First-principles data

Q: What does r2SCAN+rVV10 give for ordered Sc₀.₁₂₅Al₀.₈₇₅N (space group Cm)?
A: The crystallographic density D_x is 3.32 g/cm^3, the formation energy with respect to competing phases is 88 meV per atom and the cohesive energy of the solid is 5.96 eV per atom.

Q: What does DFT-r2SCAN give for Sc₄Ru₇Ge₆ (space group Im-3m)?
A: The crystallographic density D_x is 8.24 g/cm^3, the formation energy with respect to competing phases is 12 meV per atom, the cohesive energy of the solid is 5.56 eV per atom and the DOS(E_F) is 0.67 per eV per atom.